First-principles data

r²SCAN+rVV10 predicts that the reaction O-WF5* + MeOH → O-WF4(OMe)* + HF (co-reactant's ligand exchange; following O-H* + WF6 → O-WF5* + HF; the grafted W is bonded to one O of the surface) on hydroxylated α-cristobalite SiO2(101) (single silanols, 4.9 OH/nm²) (periodic cell with a 1.63 nm² cross section) (remark: this method missed its lab check on barriers) has an Ea (from the adsorbed state) of 0.85 eV, a transition-state energy relative to the separated reactants of 0.01 eV and an E(TS) − E(adsorbed products) of 0.71 eV.
DFT-r2SCAN gives a Si dangling bond (backed by two Si and one O) with added H near the interface of Hf0.5Zr0.5O2/SiO2 on Si(001) (0.5 Å into the Si from interface 4, the lower (001) face of Si against SiO2) (remark: one site in one model; a lower structure may be missing; the same calculation in HSE06 missed its lab check) a binding energy of H relative to a free H atom (positive if bound), charge state 0 before and after binding of 3.65 eV, a binding energy relative to an isolated H atom with the Fermi level at the Si valence band maximum (positive = bound) of 3.65 eV, a binding energy relative to an isolated H atom with the Fermi level at Si midgap (positive = bound) of 3.65 eV and a dissociation energy to release a free H atom with the Fermi level at the CBM of Si (positive if bound) of 3.65 eV.